indium gallium zinc oxide (ZnInGaO4) [R3m, #160], Ba_In center, ordered model, charge -1, no free-carrier scattering, 1e20 defects/cm³ / PBEsol (partly with r²SCAN force constants) + T-matrix and Boltzmann transport (remark: the same calculation in r2SCAN missed its lab check on dopants that give free carriers; the defect's scattering is probably a little low; the real, disordered material conducts heat much less well) / mean phonon relaxation rate due to defect scattering at 0.5 THz: 0.023 ns⁻¹ / mean phonon relaxation rate due to defect scattering at 1 THz: 0.62 ns⁻¹ / mean phonon relaxation rate due to defect scattering at 1.5 THz: 4.3 ns⁻¹ / mean phonon relaxation rate due to defect scattering at 2 THz: 7.3 ns⁻¹ / mean phonon relaxation rate due to defect scattering at 3 THz: 56 ns⁻¹ / mean phonon relaxation rate due to defect scattering at 4 THz: 48 ns⁻¹
beta-gallium(III) oxide [C2/m, #12], Nb_Ga center, octahedral Ga site, charge +1, 1 unpaired electron, no free-carrier scattering, 1e20 defects/cm³ / PBEsol (partly with r²SCAN force constants) + T-matrix and Boltzmann transport (remark: the same calculation in r2SCAN missed its lab check on dopants that give free carriers; the defect's scattering is probably a little low; leaves out scattering by the defect's spin or reorientation) / mean phonon relaxation rate due to defect scattering at 1.5 THz: 0.81 ns⁻¹ / mean phonon relaxation rate due to defect scattering at 2 THz: 5.4 ns⁻¹ / mean phonon relaxation rate due to defect scattering at 3 THz: 53 ns⁻¹ / mean phonon relaxation rate due to defect scattering at 4 THz: 42 ns⁻¹ / mean phonon relaxation rate due to defect scattering at 6 THz: 32 ns⁻¹
beta-silicon nitride, Pb_Si center, neutral, 1e20 defects/cm³ / PBEsol (partly with r²SCAN force constants) + T-matrix and Boltzmann transport (remark: the same calculation in r2SCAN missed its lab check; this method makes the pure crystal's conductivity far too high) / mean phonon relaxation rate due to defect scattering at 2 THz: 69 ns⁻¹ / mean phonon relaxation rate due to defect scattering at 3 THz: 600 ns⁻¹ / mean phonon relaxation rate due to defect scattering at 4 THz: 190 ns⁻¹ / mean phonon relaxation rate due to defect scattering at 6 THz: 150 ns⁻¹ / mean phonon relaxation rate due to defect scattering at 8 THz: 160 ns⁻¹ / mean phonon relaxation rate due to defect scattering at 12 THz: 130 ns⁻¹
B4 zinc(II) oxide, C_O center, charge +4, C relaxed off the site, like an interstitial beside a vacancy, no free-carrier scattering, 1e20 defects/cm³ / r²SCAN + T-matrix and Boltzmann transport (remark: this method missed its lab check on dopants that give free carriers; the defect's scattering is probably a little low; rough, as an atom is too loosely held to be harmonic) / mean phonon relaxation rate due to defect scattering at 1.5 THz: 110 ns⁻¹ / mean phonon relaxation rate due to defect scattering at 2 THz: 140 ns⁻¹ / mean phonon relaxation rate due to defect scattering at 3 THz: 160 ns⁻¹ / mean phonon relaxation rate due to defect scattering at 4 THz: 150 ns⁻¹